RPBE run on single Al adatom on W(110) with both in-plane lattice constants reduced by 1.5% (remark: not checked against measurements) finished: adatom migration barrier for hopping in the most favorable direction = 0.512 eV
RPBE run on a single Pt adatom on Ir(111) under 3% of biaxial tension (remark: not checked against measurements) finished: adatom migration barrier for hopping in the most favorable direction = 0.282 eV
r²SCAN+rVV10 run on a single Ni adatom on Pt(111) (remark: this method missed its lab check on barriers) finished: adatom migration barrier for hopping in the most favorable direction = 0.247 eV
r²SCAN+rVV10 run on one adsorbed Mg atom on the bare (101̄0) surface of AlN (remark: this method missed its lab check on barriers) finished: adatom migration barrier for hopping in the most favorable direction = 0.178 eV, activation energy for surface diffusion by hopping, second-lowest-barrier direction = 0.959 eV
PBEsol run on isolated W adatom on Cu(111) with 25% Au in the top layer (remark: not checked against measurements; the added element's arrangement is assumed) finished: adatom migration barrier for hopping in the most favorable direction = 0.217 eV, exchange diffusion barrier with a surface atom = 0.697 eV
r²SCAN+rVV10 run on Ag/1T-HfS₂ monolayer (single adatom) (remark: this method missed its lab check on barriers; may depend on the cell and k-mesh) finished: adatom migration barrier for hopping in the most favorable direction = 0.159 eV
r²SCAN+rVV10 run on single sodium adatom on the (111) surface of TiN with a full monolayer of oxygen where the next nitrogen layer would be (remark: this method missed its lab check on barriers; an idealized termination) finished: adatom migration barrier for hopping in the most favorable direction = 0.150 eV
RPBE run on one adsorbed Ge atom on the bare (110) surface of NiAl (remark: the same calculation in r2SCAN+rVV10 missed its lab check on barriers) finished: adatom migration barrier for hopping in the most favorable direction = 0.332 eV, activation energy for surface diffusion by hopping, second-lowest-barrier direction = 0.510 eV